Simulation summary

With DFT-r2SCAN, we obtain for rhombohedral WGd6O12 [R-3] a calculated least direct gap of 3.29 eV.
With DFT-HSE06, we obtain for monoclinic K7Rb3S5 [C2] a calculated least direct gap of 3.18 eV.